Calculated properties

r2SCAN run on orthorhombic Ga3Al2AsNP3 (C2221), +0.5% biaxial strain parallel to (001) finished: d_max from As to its first coordination shell = 2.466 Å, out-of-plane strain normal to (001) = -0.482 %
HSE06 run on orthorhombic Ga2AlAs3 (Cmc21) finished: d_max from As to its first coordination shell = 2.467 Å
r2SCAN run on Sr2Ni2As2N (C2/m), +2% uniaxial strain along [001] finished: d_max from As to its first coordination shell = 2.402 Å, mean lateral strain ε_lat = -0.403 %
HSE06+D3 run on monoclinic C8H18As2O4 (C2/m), 1 GPa finished: d_max from As to its first coordination shell = 1.511 Å, volume strain εV = -7.853 %
HSE06 run on Ag3AsS4 (Pmn21) finished: d_max from As to its first coordination shell = 2.190 Å
r2SCAN run on orthorhombic tungsten diarsenide (Cmc21), uniaxially strained by -1% along [001] finished: d_max from As to its first coordination shell = 2.613 Å, mean lateral strain ε_lat = 0.257 %
r2SCAN run on orthorhombic KLaAs (Imm2), 4 GPa finished: d_max from As to its first coordination shell = 3.351 Å, volume strain εV = -9.294 %
r2SCAN run on monoclinic In3PAsSb (Pm), -2% biaxial strain parallel to (001) finished: d_max from As to its first coordination shell = 2.660 Å, out-of-plane strain normal to (001) = 1.196 %
r2SCAN run on monoclinic La4As2SbBi (P2/m), uniaxially strained by -2.4% along [100] finished: d_max from As to its first coordination shell = 3.138 Å, mean lateral strain ε_lat = 0.713 %
r2SCAN run on monoclinic Cd2Sn2AsSb3 (C2), -1.5% biaxial strain parallel to (100) finished: d_max from As to its first coordination shell = 2.655 Å, out-of-plane strain normal to (100) = 1.814 %
r2SCAN run on WMoP2As2 (Cm), +1.5% biaxial strain in the (010) plane finished: d_max from As to its first coordination shell = 2.669 Å, out-of-plane strain normal to (010) = -0.913 %
r2SCAN run on monoclinic BaGeAs2O8 (C2/m), +0.8% biaxial strain parallel to (001) finished: d_max from As to its first coordination shell = 1.722 Å, out-of-plane strain normal to (001) = -0.429 %
r2SCAN run on triclinic Zn2Ge2PAs3 (P1), uniaxially strained by +1% along [100] finished: d_max from As to its first coordination shell = 2.536 Å, mean lateral strain ε_lat = -0.224 %
r2SCAN run on orthorhombic Cs3Na6SbAs2O12 (I222) finished: d_max from As to its first coordination shell = 1.712 Å
r2SCAN run on monoclinic Mo2As3 (C2/m), uniaxially strained by -2% along [001] finished: d_max from As to its first coordination shell = 2.599 Å, mean lateral strain ε_lat = 0.505 %